* beta-Si3N4 (P63/m), Al on Si's site next to interstitial O, charge +1, spin 1, about C1 symmetry, nucleus: O with 1 N at 1.45 Å and 1 Al at 1.92 Å, part of the defect, 3.63 Å from the atom with the most spin: HSE isotropic ¹⁷O hyperfine constant A_iso -18.0 MHz, oxygen-17 anisotropic hyperfine constant b, defined by A∥ = a + 2b -36.2 MHz, net spin within the atom's Voronoi cell 0.413 electrons, l = 0 projected spin population in the atom's PAW sphere 0.007 electrons, p-orbital spin population in the atom's PAW sphere 0.368 electrons
* gaseous tert-butylhydrazine (tBuNHNH2), C atom (bonded to 3 H and C; one of 3 alike), single molecule in vacuum: RPBE ΔSCF on r²SCAN+rVV10 geometries carbon 1s ionisation energy referred to the vacuum level and calibrated against one measured line 290.18 eV, EB(C 1s) − EB(C 1s of C bonded to 4 H in gas-phase CH₄) -0.66 eV
* a 3-layer stack of MoSe2 in AbA CaC AbA stacking, sites lettered from the bottom, anions in capitals, doped by two symmetric gates, carriers at 300 K, atoms held fixed: DFT-LDA (remark: not checked against measurements) p_1/p_tot (layers numbered from the bottom) at hole doping p_tot = 0.3×10¹³ cm⁻² 0.22, p_2/p_tot (layers numbered from the bottom) at hole doping p_tot = 0.3×10¹³ cm⁻² 0.57, p_3/p_tot (layers numbered from the bottom) at hole doping p_tot = 0.3×10¹³ cm⁻² 0.22, n_1/n_tot (layers numbered from the bottom) at electron doping n_tot = 0.3×10¹³ cm⁻² 0.23, n_2/n_tot (layers numbered from the bottom) at electron doping n_tot = 0.3×10¹³ cm⁻² 0.54, n_3/n_tot (layers numbered from the bottom) at electron doping n_tot = 0.3×10¹³ cm⁻² 0.23
* non-crystalline In–Ga–Zn oxide with [In]:[Ga]:[Zn] = 3:1:1, Zn atom (bonded to 4 O; 3.96 Å from the defect) at interstitial H (charge -1; as H on metal; nearest metals Zn at 1.6 Å, Zn at 1.7 Å, In at 2.6 Å, In at 2.7 Å and In at 3.5 Å): LAK on r²SCAN geometries (remark: such values missed their lab check; a learned potential made the glass; usually not the lowest form at this charge; includes a lasting rearrangement of the glass) zinc-67 quadrupolar coupling C_Q 14.7 MHz
* InGaZnO₄ (P2/m, No. 10), Sn-for-Ga substitution complexed with interstitial H, ordered cation arrangement, net magnetization 1 μB (q = +1), 0 μB (q = 0), local-minimum rather than ground-state structure for q = +1: r²SCAN (remark: one charge is never the lowest (negative U); the pair isn't bound at some charges; such values missed their lab check) lattice relaxation energy in charge state +1, starting from the relaxed structure of charge state 0 0.75 eV, HR factor, q = +1, starting at the q = 0 geometry 27, accepting-mode phonon energy ħΩ for charge state +1, along the +1/0 configuration coordinate 21 meV, lattice relaxation energy in charge state 0, starting from the relaxed structure of charge state +1 1.17 eV, HR factor, q = 0, starting at the q = +1 geometry 31, accepting-mode phonon energy ħΩ for charge state 0, along the +1/0 configuration coordinate 33 meV
* NiSi (Pnma), Co migration by the vacancy mechanism, on Si's site, paired with a vacancy of Si, axes b < a < c: PBEsol on r²SCAN geometries (remark: the same calculation in r2SCAN missed its lab check; an upper bound) extrinsic diffusion activation energy (fixed vacancy concentration) 0.76 eV
* H-covered InP(001)-2×2, reaction InCl(g) → InCl* (adsorption of a growth species), one H on each dimer, 1.39 nm² cell: HSE06-D3(BJ)//r²SCAN+rVV10 (remark: its k-points omit Γ, so the gap may be too wide) calculated gap of the thin slab with its surface states (before adsorption) 1.90 eV, highest occupied level of the slab (before adsorption, relative to vacuum) -5.30 eV, lowest unoccupied level of the slab (before adsorption, relative to vacuum) -3.40 eV, calculated gap of the thin slab with its surface states (with the molecule adsorbed) 1.98 eV, highest occupied level of the slab (with the molecule adsorbed, relative to vacuum) -5.17 eV, lowest unoccupied level of the slab (with the molecule adsorbed, relative to vacuum) -3.19 eV
* zincite (ZnO), Mg-for-Zn substitution complexed with a Sn-for-Zn substitution, charge +2, atom: O with 1 Sn at 1.98 Å, 1 Mg at 2.03 Å and 2 Zn at 2.08 to 2.09 Å, 2.0 Å from the defect: PBEsol ΔSCF on r²SCAN geometries (remark: such values missed their lab check) ΔBE(O 1s) vs. defect-free bulk 1.64 eV
* hydrogen-terminated Si(001)-2×1 surface, reaction H* + H* → H2(g) (recombinative desorption; both atoms leave one Ge atom) with both atoms from the first of two neighbouring top atoms that aren't dimerised (GeH-H and GeH-H), 2.36 nm² supercell: rev-vdW-DF2//r²SCAN+rVV10 (remark: not checked against measurements) reaction energy with products at infinite separation 0.67 eV, E_rxn, adsorbed final state, no desorption 0.89 eV
* aqueous oxidation of the Si-Si bond of Si(GeH3)(SiH3)(OH)-SiH3 (a cluster model of SiGe) by HO2⁻, 3 additional explicit water molecules, 1 M etchant, stepwise oxidation: PBE0-D3(BJ)/SMD//B3LYP-D4 (remark: this method missed its lab check) G_rel of the reactant complex (RC) at 25 °C, with the infinitely separated reactants set to zero -20.2 kJ/mol, Gibbs free energy change at 25 °C from the separated reactants to transition state 1 (Si-O bond-forming step) 23.6 kJ/mol, ΔG(INT) vs. separated reactants (adduct, 25 °C) 0.1 kJ/mol, G_rel of TS2 (Si–O formation + Si–Si scission + O–O scission + H transfer, 25 °C, zero at isolated reactants) 8.0 kJ/mol, ΔGPC relative to isolated reactants (T = 25 °C) -511.0 kJ/mol
* the reaction Mo(N(CH3)2)2* → Mo(CH3NCH2)(N(CH3)2)* + H* on Mo/N-terminated β-Mo2N(001): optB88-vdW//rev-vdW-DF2 (remark: this method puts whole depositions too far uphill) reaction energy with each species adsorbed separately -0.18 eV
* amorphous HfO₂ layer between (001)-oriented TiN electrodes with an additional 5.2 oxygen atoms per square nanometre, added C atom (bonded to 1 N at 1.32 Å and 3 Ti at 1.99 to 2.34 Å; in the electrode's outer plane) at interstitial C (in the electrode's outer plane) in a stack: r²SCAN ΔSCF (remark: atoms' shifts narrowly missed their lab check; one small model of the interface; the stack has a lower, rebuilt form; includes a wider rearrangement of the stack; atoms move off their sites; the oxide's binding energies are probably too high) C 1s BE (vs. EF, calibrated to one measured line) 283.21 eV